Calculated properties

| Formula | System | Method | Remark | Result |
|---|---|---|---|---|
| interstitial carbon close to the interface of SiO<sub>2</sub> with the (1-100) face of 4H-SiC | amorphous SiO<sub>2</sub> side of interface 1, depth 5.7 Å, bound to 1 O and 1 Si in the +2 charge state, 1 O and 2 Si in the -2 state | HSE | one site in one model; the defect moves or rebonds away from this site | net spin polarization N↑ − N↓ in charge state -2 0.00 μB; C–O bond length, the shortest bond of the C atom, in charge state -2 1.51 Å; q<sub>IAO</sub>(C), charge state -2 -0.87 e |
| V_O with 2 added H near the a-Al<sub>2</sub>O<sub>3</sub>/a-InGaZnO<sub>4</sub> interface | distance from interface 1 into the amorphous Al<sub>2</sub>O<sub>3</sub>: 1.2 Å | HSE | one site in one model; the passivant doesn't stay bonded at the defect; its depth differs with its charge | net spin polarization N↑ − N↓ in charge state +3 1 μB; peak single-atom spin from Hirshfeld population analysis, on Ga, in the +3 charge state 0.46 μB |
| SiO2 on Si(001) under 1.5% biaxial tension | Si dangling bond (backed by three Si, a centre of the Pb family) near the interface, 0.9 Å on the silicon side of interface no. 1 | HSE | one site in one model | net spin polarization N↑ − N↓ in charge state +1 0.00 μB; closest-neighbor bond length of the Si atom, to another Si, charge state +1 2.293 Å; q<sub>IAO</sub>(Si), charge state +1 0.17 e |
| near-interface oxygen vacancy in a-SiO<sub>2</sub>/a-InGaZnO<sub>4</sub> | at a depth of 6.3 Å in amorphous InGaZnO<sub>4</sub> from interface 2, with 2 In and 2 Zn nearest neighbors | HSE | one site in one model | net spin polarization N↑ − N↓ in charge state +2 0.00 μB; R<sub>min</sub>(Zn-Zn) across the vacancy (charge +2) 3.40 Å |